Simulation summary

[optB86b-vdW] Te₃Zr in P2₁/m, No. 11: formation energy = -0.72 eV/atom
[r2SCAN+rVV10] As₂LaRu₂ in I4/mmm, No. 139: magnetic moment = 0.00 μB/atom